Relaxed structures from a DFT study of Ti on Ga's site at the Ga core of the 90° Shockley partial in GaAs (F-43m)

They can include metastable forms and reference structures, such as a clean host or a free molecule. Learned potentials proposed many of the starting structures, and made any amorphous part.

The defect in the dipole's cell (As288Ga287Ti, charge +1), relaxed in r2SCAN:
576
Lattice="19.6274 -19.6999 0.0151 21.968 19.6999 -0.0305 0 0 16.0337" pbc="T T T"
Ga 22.725 -15.994 0.01
As 15.681 -13.53 0.011
As 22.624 -13.537 0.008
Ga 18.002 -12.707 0.012
As 10.98 -10.254 0.023
As 17.969 -10.246 0.01
Ga 20.289 -9.432 0.007
As 20.322 -6.972 0.007
As 27.199 -6.99 0
Ga 22.64 -6.151 0.003
Ga 29.503 -6.201 0.019
Ga 8.591 -6.123 0.02
As 8.498 -3.665 0.022
As 22.761 -3.69 0.002
As 29.559 -3.743 0.013
Ga 3.807 -2.864 0.017
Ga 25.081 -2.862 -0.006
As 18.524 -0.416 -0.005
Ga 1.112 0.419 0.017
As 35.447 2.828 0.004
As 21.144 2.877 -0.004
As 14.373 3.005 -0.002
Ga 23.477 3.713 -0.006
Ga 37.759 3.713 -0.012
Ga 16.652 3.765 0.007
As 30.603 6.105 0.032
As 16.717 6.196 0.008
As 23.584 6.166 -0.002
Ga 19.011 7 0
Ga 25.914 6.978 0.003
Ga 32.94 6.957 0.001
As 12.135 9.41 -0.014
As 19.025 9.444 0.003
As 25.947 9.439 -0.001
Ga 14.429 10.21 0.028
Ga 21.322 10.27 -0.005
Ga 28.272 10.259 0.012
As 21.28 12.724 -0.009
As 28.244 12.724 -0.004
Ga 16.686 13.467 -0.009
Ga 23.583 13.547 -0.011
As 23.471 16.002 -0.021
Ga 18.847 16.801 -0.02
As 3.459 -0.412 0.071
Ga 7.918 0.402 0.059
Ga 30.588 3.62 0.086
As 14.402 12.647 0.069
Ga 31.87 -3.015 0.216
Ga 13.893 0.633 0.325
As 32.428 -0.625 0.725
Ga 11.638 0.611 1.325
As 34.722 -0.615 1.741
Ga 12.175 -6.054 1.946
As 12.237 -3.57 1.856
As 28.788 -0.474 1.95
Ga 24.325 0.43 1.931
As 10.972 2.934 1.898
Ga 8.704 7.01 1.944
As 16.985 -16.814 2.011
Ga 19.289 -15.982 2.015
As 19.171 -13.529 2.013
As 26.047 -13.506 1.988
Ga 14.473 -12.743 2.017
Ga 21.477 -12.712 2.01
As 14.466 -10.26 2.01
As 21.438 -10.256 2.008
As 28.306 -10.259 1.988
Ga 30.615 -9.509 2
Ga 9.816 -9.391 2.031
Ga 16.799 -9.427 2.013
Ga 23.74 -9.432 2.007
As 30.604 -7.082 2.007
As 16.835 -6.955 2.017
As 23.766 -6.979 2.006
As 9.827 -6.899 2.018
Ga 26.071 -6.174 2.002
Ga 19.173 -6.147 2.011
As 5.022 -3.669 2.028
As 19.296 -3.684 2.013
As 26.162 -3.717 1.999
Ga 35.103 -3.034 2.008
Ga 21.637 -2.854 2
Ga 28.466 -2.932 2.013
Ga 14.676 -2.807 1.984
As 21.967 -0.406 1.982
Ga 17.508 0.423 2.035
Ga 39.275 0.434 1.97
As 4.241 2.873 1.999
As 17.724 2.877 2.007
As 24.638 2.876 1.987
Ga 34.157 3.575 2.009
Ga 20.027 3.707 2.005
Ga 27.011 3.672 1.998
Ga 6.495 3.755 1.961
Ga 13.212 3.826 1.972
As 27.09 6.141 2.001
As 34.103 6.075 1.996
As 13.274 6.242 2.002
As 20.132 6.16 2.004
Ga 29.438 6.945 2.042
Ga 15.577 6.992 2.012
Ga 22.44 6.993 2.003
As 15.582 9.425 2.026
As 22.473 9.45 2.001
As 29.463 9.432 2.015
Ga 17.872 10.246 2.008
Ga 24.788 10.274 2.002
As 17.831 12.692 2.007
As 24.76 12.735 1.996
Ga 20.115 13.527 1.996
Ga 27.077 13.57 2.003
As 20.003 15.98 1.984
Ga 22.283 16.819 1.981
As 21.963 19.276 1.982
Ga 32.888 -6.301 2.116
Ga 7.34 -2.793 2.067
As 15.224 -0.401 2.086
Ga 4.651 0.426 2.064
As 31.709 2.773 2.139
As 32.851 -3.87 2.24
As 7.037 -0.339 2.2
Ga 31.032 0.399 2.454
As 11.76 -0.365 3.644
Ga 11.183 -2.754 3.915
As 38.077 -0.427 3.913
Ga 27.642 0.407 3.903
Ga 35.693 0.417 3.879
Ga 9.857 3.806 3.927
As 9.847 6.235 3.942
As 20.442 -16.821 4.018
Ga 22.733 -15.992 4.021
As 15.678 -13.54 4.015
As 22.619 -13.542 4.014
Ga 18 -12.713 4.015
Ga 24.91 -12.721 4.007
As 10.982 -10.262 4.027
As 17.969 -10.252 4.014
As 24.865 -10.275 4.008
Ga 27.159 -9.479 3.997
Ga 13.304 -9.388 4.006
Ga 20.289 -9.436 4.012
As 20.322 -6.977 4.011
As 27.156 -7.045 4.005
As 13.322 -6.898 3.985
Ga 29.465 -6.334 4.01
Ga 22.637 -6.151 4.008
Ga 15.677 -6.107 4.023
Ga 8.67 -6.004 4.028
As 29.457 -3.919 4.001
As 36.235 -3.765 4.031
As 22.753 -3.694 4.004
As 15.775 -3.639 4.033
As 8.696 -3.496 4.032
Ga 3.781 -2.876 4.019
Ga 25.069 -2.874 3.999
Ga 18.158 -2.844 4.02
As 3.447 -0.42 4.016
As 25.341 -0.42 3.974
Ga 1.128 0.424 3.994
Ga 20.877 0.427 4.024
As 28.149 2.83 4.025
As 14.29 2.876 3.957
As 21.16 2.877 4.004
As 35.418 2.86 3.996
As 7.576 2.998 3.99
Ga 16.585 3.693 4.002
Ga 23.492 3.708 3.997
Ga 37.757 3.701 3.978
As 16.684 6.145 4.012
As 23.599 6.169 4.001
Ga 32.942 6.944 4.009
Ga 12.136 7.021 4.002
Ga 18.984 6.968 4.006
Ga 25.929 6.991 4.002
As 12.129 9.446 4.009
As 19.012 9.419 4.007
As 25.97 9.46 4.001
Ga 14.438 10.199 4.038
Ga 21.309 10.255 4.005
Ga 28.301 10.301 4.011
As 21.27 12.709 4
As 28.305 12.786 4
Ga 16.686 13.485 4.019
Ga 23.571 13.535 3.997
As 23.453 15.989 3.987
Ga 18.849 16.821 3.98
As 18.529 -0.402 4.077
Ga 14.051 0.407 4.059
Ga 30.571 3.613 4.133
As 30.597 6.099 4.073
As 14.421 12.626 4.079
Ga 31.666 -3.043 4.243
Ga 8.069 0.609 4.289
As 31.15 -0.638 4.772
Ga 10.309 0.603 5.327
As 28.847 -0.623 5.761
As 34.776 -0.478 5.926
Ga 39.251 0.422 5.928
As 10.945 2.924 5.905
As 16.962 -16.822 6.016
Ga 19.274 -15.993 6.02
As 19.162 -13.537 6.022
As 26.044 -13.503 6.025
Ga 14.51 -12.702 6.019
Ga 21.47 -12.721 6.02
As 21.43 -10.264 6.018
As 28.307 -10.259 6.002
As 14.485 -10.233 6.006
Ga 30.607 -9.48 6.028
Ga 9.817 -9.396 6.03
Ga 16.815 -9.419 6.018
Ga 23.732 -9.444 6.011
As 30.601 -7.052 6.038
As 16.85 -6.957 6.014
As 23.752 -6.993 6.013
As 9.826 -6.904 6.028
Ga 26.057 -6.204 6.011
Ga 12.171 -6.056 6.008
Ga 19.184 -6.147 6.016
As 26.123 -3.757 6.011
As 4.995 -3.7 6.014
As 19.308 -3.69 6.015
As 12.224 -3.567 6.006
Ga 28.422 -3.028 5.986
Ga 21.648 -2.861 6.013
Ga 35.077 -2.942 6.018
Ga 7.299 -2.813 6.011
As 21.982 -0.414 6.023
Ga 24.304 0.441 6.001
As 4.234 2.878 6.014
As 17.701 2.873 6.01
As 24.622 2.885 6.009
Ga 13.231 3.721 5.964
Ga 20.02 3.696 6.004
Ga 26.979 3.701 6.002
Ga 34.237 3.691 6.038
Ga 6.497 3.757 6.018
As 13.259 6.168 5.989
As 20.127 6.153 6.009
As 27.079 6.161 6.014
As 34.156 6.153 6.011
Ga 8.707 7.004 5.962
Ga 15.556 6.967 6.015
Ga 22.438 6.981 6.004
Ga 29.422 6.973 6.049
As 15.574 9.406 6.038
As 22.47 9.438 6.006
As 29.457 9.45 6.023
Ga 17.869 10.226 6.011
Ga 24.784 10.259 6.005
As 17.838 12.671 6.01
As 24.749 12.718 5.999
Ga 20.115 13.533 6.002
Ga 27.064 13.546 5.996
As 20.003 15.99 5.989
Ga 22.285 16.829 5.989
As 21.977 19.288 5.964
Ga 32.896 -6.288 6.092
Ga 14.632 -2.781 6.059
As 6.753 -0.402 6.093
Ga 4.471 0.416 6.055
Ga 17.333 0.431 6.07
As 32.865 -3.855 6.172
As 14.943 -0.331 6.201
As 31.91 2.826 6.152
Ga 32.55 0.444 6.46
As 10.2 -0.393 7.637
Ga 10.804 -2.785 7.908
As 25.507 -0.421 7.939
Ga 27.9 0.419 7.898
Ga 35.93 0.392 7.882
Ga 9.871 3.776 7.918
As 20.433 -16.822 8.028
Ga 22.724 -15.994 8.028
As 15.681 -13.53 8.027
As 22.624 -13.537 8.025
Ga 18.003 -12.708 8.028
Ga 24.906 -12.68 8.018
As 10.98 -10.255 8.038
As 17.969 -10.247 8.025
As 24.878 -10.237 8.017
Ga 13.314 -9.421 8.015
Ga 20.289 -9.432 8.023
Ga 27.181 -9.437 8.006
As 20.322 -6.972 8.024
As 27.199 -6.99 8.017
As 13.352 -6.947 7.99
Ga 22.64 -6.152 8.02
Ga 29.503 -6.201 8.036
Ga 8.591 -6.123 8.031
Ga 15.697 -6.137 8.024
As 36.226 -3.792 8.005
As 8.496 -3.665 8.029
As 15.818 -3.674 8.022
As 22.761 -3.691 8.018
As 29.56 -3.743 8.029
Ga 3.804 -2.864 8.028
Ga 18.182 -2.862 8.026
Ga 25.082 -2.863 8.011
As 18.523 -0.416 8.026
As 38.226 -0.434 7.965
Ga 1.105 0.419 8.038
Ga 20.852 0.429 8.008
As 35.447 2.828 8.02
As 7.632 2.88 7.997
As 21.145 2.876 8.013
As 28.187 2.858 7.983
As 14.37 3.015 8.003
Ga 23.478 3.712 8.011
Ga 37.759 3.712 8.005
Ga 16.653 3.767 8.011
As 30.603 6.105 8.048
As 9.841 6.207 7.961
As 16.715 6.197 8.019
As 23.585 6.166 8.014
Ga 12.134 6.99 7.984
Ga 19.01 7 8.013
Ga 25.915 6.978 8.019
Ga 32.94 6.956 8.016
As 12.132 9.418 8.002
As 19.025 9.444 8.019
As 25.947 9.438 8.015
Ga 14.428 10.211 8.041
Ga 21.322 10.27 8.01
Ga 28.272 10.259 8.027
As 21.279 12.723 8.007
As 28.243 12.724 8.01
Ga 16.686 13.468 8.007
Ga 23.581 13.546 8.004
As 23.469 16.001 7.994
Ga 18.847 16.802 7.996
As 3.449 -0.414 8.095
Ga 7.909 0.403 8.072
Ga 30.589 3.62 8.102
As 14.402 12.648 8.085
Ga 31.87 -3.015 8.232
Ga 13.899 0.636 8.27
As 32.429 -0.626 8.741
Ga 11.654 0.631 9.295
As 34.722 -0.615 9.758
As 12.213 -3.589 9.869
Ga 24.331 0.43 9.949
As 10.971 2.937 9.909
As 16.984 -16.814 10.029
Ga 19.288 -15.982 10.033
As 19.171 -13.53 10.03
As 26.048 -13.509 10.008
Ga 14.473 -12.746 10.033
Ga 21.476 -12.713 10.027
As 14.467 -10.263 10.027
As 21.439 -10.258 10.025
As 28.305 -10.258 10.006
Ga 30.614 -9.508 10.018
Ga 9.815 -9.399 10.046
Ga 16.801 -9.434 10.032
Ga 23.741 -9.433 10.024
As 30.604 -7.081 10.025
As 16.839 -6.964 10.037
As 23.768 -6.98 10.023
As 9.821 -6.908 10.032
Ga 19.176 -6.152 10.03
Ga 26.072 -6.175 10.018
Ga 12.171 -6.076 9.962
As 5.015 -3.672 10.041
As 19.303 -3.69 10.035
As 26.164 -3.717 10.015
Ga 35.103 -3.034 10.025
Ga 21.643 -2.857 10.02
Ga 28.468 -2.932 10.03
Ga 14.646 -2.838 10.013
As 28.79 -0.475 9.966
As 21.974 -0.408 10.002
Ga 39.272 0.434 9.988
As 4.242 2.873 10.017
As 17.724 2.889 10.019
As 24.64 2.876 10.004
Ga 34.157 3.574 10.025
Ga 20.034 3.711 10.021
Ga 27.013 3.671 10.014
Ga 6.497 3.751 9.977
Ga 13.2 3.855 9.955
As 27.089 6.14 10.017
As 34.102 6.074 10.012
As 20.133 6.163 10.019
As 13.27 6.262 10.013
Ga 8.703 7.012 9.961
Ga 15.579 6.997 10.02
Ga 22.442 6.993 10.019
As 15.581 9.429 10.041
As 22.473 9.45 10.018
As 29.46 9.428 10.031
Ga 17.872 10.248 10.023
Ga 24.787 10.273 10.017
As 17.831 12.693 10.023
As 24.758 12.733 10.012
Ga 20.116 13.528 10.013
Ga 27.075 13.567 10.015
As 20.003 15.98 10
Ga 22.282 16.819 9.997
As 21.959 19.276 10.003
Ga 32.888 -6.301 10.132
Ga 7.331 -2.798 10.066
As 15.201 -0.398 10.118
Ga 4.646 0.426 10.083
Ga 17.516 0.438 10.063
Ga 29.437 6.942 10.058
As 7.036 -0.344 10.213
As 31.71 2.772 10.155
As 32.852 -3.87 10.257
Ga 31.034 0.398 10.471
As 11.724 -0.476 11.615
Ga 11.1 -2.855 11.93
As 38.075 -0.427 11.931
Ga 27.646 0.407 11.92
Ga 35.692 0.417 11.896
As 14.312 2.909 11.948
Ga 9.865 3.808 11.943
As 20.442 -16.821 12.035
Ga 22.733 -15.992 12.038
As 15.677 -13.542 12.033
As 22.619 -13.542 12.032
Ga 18 -12.716 12.032
Ga 24.91 -12.721 12.025
As 10.98 -10.266 12.044
As 17.971 -10.257 12.031
As 24.865 -10.275 12.025
Ga 27.159 -9.478 12.015
Ga 13.304 -9.396 12.023
Ga 20.29 -9.44 12.029
As 20.326 -6.981 12.028
As 27.156 -7.045 12.023
As 13.321 -6.907 12.003
Ga 29.465 -6.334 12.029
Ga 22.64 -6.154 12.025
Ga 15.677 -6.12 12.039
Ga 8.656 -6.037 12.044
As 29.457 -3.919 12.018
As 36.235 -3.765 12.049
As 22.758 -3.697 12.021
As 15.774 -3.649 12.049
As 8.648 -3.532 12.046
Ga 3.782 -2.876 12.036
Ga 18.161 -2.851 12.035
Ga 25.074 -2.875 12.016
As 3.447 -0.421 12.036
As 25.347 -0.421 11.991
Ga 1.127 0.424 12.012
Ga 20.885 0.429 12.039
As 28.15 2.829 12.042
As 21.16 2.878 12.021
As 35.417 2.859 12.013
As 7.588 2.995 12.009
Ga 16.617 3.729 12.016
Ga 23.493 3.708 12.013
Ga 37.756 3.701 11.995
As 9.849 6.236 11.959
As 16.69 6.17 12.027
As 23.598 6.168 12.017
Ga 32.941 6.941 12.026
Ga 12.137 7.022 12.022
Ga 18.995 6.977 12.022
Ga 25.928 6.987 12.019
As 12.129 9.447 12.028
As 19.014 9.425 12.023
As 25.966 9.456 12.018
Ga 21.312 10.258 12.022
Ga 28.296 10.291 12.027
As 21.271 12.712 12.017
As 28.292 12.773 12.016
Ga 16.687 13.485 12.036
Ga 23.572 13.536 12.013
As 23.454 15.989 12.004
Ga 18.849 16.821 11.997
As 18.532 -0.406 12.092
Ti 13.956 0.432 12.075
As 30.597 6.097 12.09
Ga 14.438 10.199 12.055
As 14.421 12.627 12.096
Ga 30.571 3.612 12.15
Ga 31.666 -3.043 12.26
Ga 8.086 0.607 12.285
As 31.152 -0.639 12.789
Ga 10.336 0.594 13.367
As 28.849 -0.623 13.779
As 34.776 -0.479 13.944
Ga 39.25 0.422 13.945
As 10.958 2.925 13.918
As 16.961 -16.822 14.033
Ga 19.274 -15.994 14.037
As 19.161 -13.538 14.04
As 26.047 -13.505 14.042
Ga 14.51 -12.703 14.037
Ga 21.469 -12.721 14.038
As 21.43 -10.265 14.036
As 28.308 -10.26 14.019
As 14.485 -10.236 14.025
Ga 30.608 -9.482 14.048
Ga 9.815 -9.403 14.048
Ga 16.815 -9.424 14.034
Ga 23.732 -9.444 14.028
As 16.852 -6.963 14.03
As 23.753 -6.993 14.031
As 9.82 -6.913 14.047
Ga 19.186 -6.152 14.031
Ga 26.058 -6.204 14.029
Ga 12.166 -6.073 14.026
As 26.124 -3.757 14.029
As 4.993 -3.701 14.034
As 19.313 -3.695 14.027
As 12.2 -3.583 14.021
Ga 28.423 -3.027 14.004
Ga 21.652 -2.862 14.027
Ga 35.076 -2.942 14.035
Ga 7.295 -2.817 14.044
As 21.988 -0.415 14.036
Ga 24.308 0.441 14.015
As 4.239 2.879 14.029
As 17.699 2.885 14.028
As 24.623 2.885 14.026
Ga 13.244 3.723 14
Ga 20.024 3.7 14.021
Ga 26.979 3.7 14.019
Ga 6.502 3.756 14.037
As 13.268 6.169 14.007
As 20.127 6.156 14.026
As 27.078 6.16 14.031
As 34.156 6.153 14.029
Ga 8.709 7.003 13.981
Ga 15.563 6.972 14.04
Ga 22.44 6.982 14.022
As 22.47 9.439 14.024
As 29.454 9.446 14.04
Ga 17.871 10.228 14.03
Ga 24.785 10.259 14.023
As 17.839 12.672 14.027
As 24.749 12.718 14.017
Ga 20.116 13.533 14.019
Ga 27.064 13.544 14.017
As 20.004 15.991 14.006
Ga 22.286 16.829 14.007
As 21.976 19.288 13.982
As 30.601 -7.053 14.056
Ga 32.896 -6.289 14.11
Ga 14.606 -2.797 14.058
As 6.776 -0.4 14.102
Ga 4.486 0.418 14.065
Ga 17.34 0.444 14.073
Ga 34.236 3.691 14.055
Ga 29.422 6.97 14.067
As 15.576 9.41 14.056
As 32.865 -3.856 14.19
As 14.909 -0.317 14.236
As 31.909 2.825 14.169
Ga 32.55 0.444 14.477
As 10.213 -0.396 15.668
Ga 10.807 -2.788 15.939
Ga 27.9 0.42 15.915
Ga 35.93 0.392 15.899
Ga 9.877 3.77 15.944
As 20.434 -16.822 16.043
Ga 24.906 -12.679 16.034
As 24.878 -10.236 16.034
Ga 13.313 -9.42 16.033
Ga 27.181 -9.437 16.023
As 13.35 -6.945 16.01
Ga 15.695 -6.134 16.031
As 36.226 -3.792 16.022
As 15.816 -3.67 16.022
Ga 18.181 -2.861 16.028
As 25.506 -0.42 15.957
As 38.226 -0.434 15.982
Ga 20.852 0.43 16.014
As 7.635 2.879 16.016
As 28.187 2.858 16
As 9.845 6.203 15.976
Ga 12.141 6.98 16.011
